HSE06 gives a complex of a Ga-on-As antisite defect and an As vacancy in zinc-blende gallium arsenide (#216) (charge 0, spin 1/2, about C1 symmetry, nucleus: As with 4 Ga at 2.40 to 2.51 Å, 3.8 Å from the atom with the most spin) (remark: the isotropic part lacks core polarization; in a test radical the isotropic part was over 25% off the all-electron value) a ⁷⁵As isotropic hyperfine coupling constant a_iso of 81.2 MHz and a ⁷⁵As dipolar hyperfine coupling A_dip (A∥ = A_iso + 2A_dip) of 19.4 MHz.